With DD-PBE0, we obtain for a neutral interstitial H atom in Zn3SSe2 [P3m1] (36-atom cell) a calculated widest gap in the density of states around E_F of 1.205 eV, a calculated electronic gap between occupied and empty levels of 1.039 eV, a total magnetization of the cell of 1 μ_B and a highest spin magnetic moment among all atomic sites of 0.146 μ_B. Calculations on a neutral In vacancy in InOsBa2O6 [Fm-3m] (40-atom cell) with HSE06 (remark: not the ground state; doubtful) yield a calculated widest gap in the density of states around E_F of 1.453 eV, a calculated electronic gap between occupied and empty levels of 1.453 eV, a total magnetization of the cell of 3 μ_B and a highest spin magnetic moment among all atomic sites of 2.163 μ_B. Calculations on a neutral interstitial H atom in KRb4I5 [Immm] (30-atom cell) with WC yield a calculated widest gap in the density of states around E_F of 1.622 eV and a calculated electronic gap between occupied and empty levels of 1.622 eV. With PBEsol, we obtain for PrSr2SbO6 [P2_1/c] a calculated widest gap in the density of states around E_F of 3.044 eV and a calculated electronic gap between occupied and empty levels of 0.025 eV. With PBEsol, we obtain for Zn incorporated on the Ti sublattice in geikielite (magnesium titanate) (1 in 8) a calculated widest gap in the density of states around E_F of 3.113 eV and a calculated electronic gap between occupied and empty levels of 0.289 eV. Experiment gives undoped MgTiO3 (geikielite, R-3) a band gap of 3.7 eV. With HSE06, we obtain for Se incorporated on the P sublattice (site 2 of 4) in GaIn6P7 [P1] (1 in 14) a calculated widest gap in the density of states around E_F of 1.188 eV and a calculated electronic gap between occupied and empty levels of 0.000 eV. With PBEsol, we obtain for a neutral Cs vacancy (next to 4 Au, 6 Cs and 4 I) in Au2Cs3I [P4/mmm] (24-atom cell) (remark: doubtful: the cell, or its vacuum, may be too small for this result) a calculated widest gap in the density of states around E_F of 0.219 eV. Calculations on PdLuLiGe [F-43m] with DD-r2SCANH yield a calculated widest gap in the density of states around E_F of 0.590 eV and a calculated electronic gap between occupied and empty levels of 0.590 eV.